| Compound | Space group | Theory | Result |
|---|---|---|---|
| Sc₂PdB₃C₃Bi | No. 146 | r2SCAN | volume 14 Å^3/atom |
| Ga₃Mo₄Se₁₀S | No. 150 | r2SCAN+rVV10 with the gap of HSE06, with independent particles | largest principal refractive index at 1550 nm 3.43 |
| InAlSe3 | Cm | evGW0 | computed band-gap energy 2.3 eV |
| SrIn₂As₂(101̄0) slab | No. 194 | r2SCAN+rVV10 | surface energy 0.8 J/m^2 |
| Co₂Be₆B | No. 189 | r2SCAN | volume 8 Å^3/atom |
| KHg₂NbMo₂Te₂Se₄ | No. 38 | r2SCAN+rVV10 | computed band-gap energy 0.7 eV |
| Ti₃Nb₂CN₄ | No. 166 | linear response in r2SCAN | λ_ep 1.07 |
| CuBe₂Al₄ | No. 63 | r2SCAN | highest Γ-point phonon frequency without LO–TO splitting 518 1/cm; min. optical phonon freq. -50 1/cm |